{"formula": "CsIF", "sg": "I4/mmm", "case": "(101) surface, 8.5 Å film", "xc": "HISS", "E_vac − E_CBM [eV]": 2.09}
{"formula": "monoclinic ordered In0.4Al0.6P0.4As0.6", "sg": "No. 5", "case": "(100) surface plane, 9.1 Å thick", "xc": "HSE06", "E_vac − E_CBM [eV]": 3.28}
{"formula": "monoclinic KAuCdS2", "sg": "No. 13", "case": "(010) surface plane, 16.0 Å thick", "xc": "HISS", "E_vac − E_CBM [eV]": 2.37}
{"formula": "BaN3Cl", "sg": "P21/m", "case": "(010) surface, 4.4 Å film", "xc": "r2SCAN", "E_vac − E_CBM [eV]": 1.77}
{"formula": "monoclinic InGaSe3", "sg": "No. 9", "case": "(010) surface plane, 11.9 Å thick", "xc": "HISS", "E_vac − E_CBM [eV]": 4.29}
{"formula": "Cs2ThI6", "case": "(111) film, about 14 Å thick (on the ordered crystal's own axes), with Cl for the outermost I", "xc": "HSE06", "E_vac − E_CBM [eV]": 1.73}
{"formula": "BiAsSe3", "case": "two-dimensional crystal", "xc": "LDA", "remark": "doubtful", "E_vac − E_CBM [eV]": 5.27}
{"formula": "tetragonal PrTeCl", "sg": "No. 129", "case": "(100) surface plane, 4.4 Å thick", "xc": "PBEsol+U", "E_vac − E_CBM [eV]": 4.09}
{"formula": "cubic SrCaSi", "sg": "No. 216", "case": "(110) surface plane, 7.8 Å thick", "xc": "HSE12s", "E_vac − E_CBM [eV]": 3.02}
{"formula": "SrCaNI", "sg": "R-3m", "case": "(11-20) surface, 3.9 Å film", "xc": "HSE06", "E_vac − E_CBM [eV]": 1.68}
{"formula": "trigonal ordered Cd0.75Hg0.25Te", "sg": "No. 156", "case": "(11-20) surface plane, 9.2 Å thick", "xc": "HISS", "E_vac − E_CBM [eV]": 3.67}
{"formula": "rhombohedral Sr2YSbO6", "sg": "No. 148", "case": "(11-20) surface plane, 11.7 Å thick", "xc": "r2SCAN", "E_vac − E_CBM [eV]": 2.93}